Calculated properties

[r2SCAN ΔSCF] amorphous InGaZnO4, O atom (neighbours Ga at 1.88 Å (which has 5 O), Zn at 1.93 Å (5 O), In at 2.13 Å (6 O)), melt-quench model no. 7, without defects (remark: not checked against measurements; a learned potential made the glass): oxygen 1s core-level binding energy minus its mean value in the film without defects = -0.95 eV